r2SCAN-D4//ωB97X-D3(BJ) predicts that the gas-phase protolysis GeCl4 + (CH3)3CNH2 → GeCl3NHC(CH3)3 + HCl has a molar reaction enthalpy Δ_rH at T = 298 K of 32.5 kJ/mol.

ωB97M-V//ωB97X-D3(BJ) gives the gas-phase formation of Ti(NH₂)₃F and HF from Ti(NH₂)₂F₂ and NH₃ by protonolysis (remark: this method missed its lab check on transition metals' reaction enthalpies) a molar reaction enthalpy Δ_rH at T = 298 K of 104.0 kJ/mol, a reaction Gibbs free energy (T = 100 °C, p = 1 bar) of 108.3 kJ/mol, a reaction Gibbs free energy (T = 200 °C, p = 1 bar) of 108.9 kJ/mol, a reaction Gibbs free energy (T = 300 °C, p = 1 bar) of 109.2 kJ/mol and a reaction Gibbs free energy (T = 400 °C, p = 1 bar) of 109.3 kJ/mol.

r2SCAN-D4//ωB97X-D3(BJ) gives the gas-phase proton-transfer ligand exchange between CuI and HN(CH₃)₂ forming Cu(N(CH₃)₂) + HI (remark: the same calculation in ωB97M-V missed its lab check on transition metals' reaction enthalpies) a molar reaction enthalpy Δ_rH at T = 298 K of 170.0 kJ/mol.

PW6B95-D3(BJ)//ωB97X-D3(BJ) predicts that the exchange reaction SnH₃Cl(g) + BH₃(g) → SnH₄(g) + BH₂Cl(g) (remark: not checked against measurements) has a molar reaction enthalpy Δ_rH at T = 298 K of -16.6 kJ/mol.

ωB97M-V//ωB97X-D3(BJ) gives the gas-phase protolysis ScCp2Cl + HI → ScCpClI + CpH (remark: this method missed its lab check on transition metals' reaction enthalpies) a molar reaction enthalpy Δ_rH at T = 298 K of 10.9 kJ/mol, a reaction Gibbs free energy (T = 100 °C, p = 1 bar) of -3.5 kJ/mol, a reaction Gibbs free energy (T = 200 °C, p = 1 bar) of -6.9 kJ/mol, a reaction Gibbs free energy (T = 300 °C, p = 1 bar) of -10.0 kJ/mol and a reaction Gibbs free energy (T = 400 °C, p = 1 bar) of -13.0 kJ/mol.

r2SCAN-D4//ωB97X-D3(BJ) gives the gas-phase abstraction pathway from Ga(C₂H₅)₃ + CF₃ to Ga(CH₃CH)(C₂H₅)₂ + CHF₃ a molar reaction enthalpy Δ_rH at T = 298 K of -49.2 kJ/mol.

PBE0-D3(BJ)//ωB97X-D3(BJ) gives the gas-phase formation of Mo(NH₂)₂F₄ and HF from Mo(NH₂)F₅ and NH₃ by protonolysis (remark: the same calculation in ωB97M-V missed its lab check on transition metals' reaction enthalpies) a molar reaction enthalpy Δ_rH at T = 298 K of 21.4 kJ/mol.

CCSD(T)//ωB97X-D3(BJ) gives the gas-phase protolysis WO(CH3O)2F2 + CH3OH → WO(CH3O)3F + HF (remark: the same calculation in ωB97M-V missed its lab check on transition metals' reaction enthalpies) a molar reaction enthalpy Δ_rH at T = 298 K of 10.8 kJ/mol.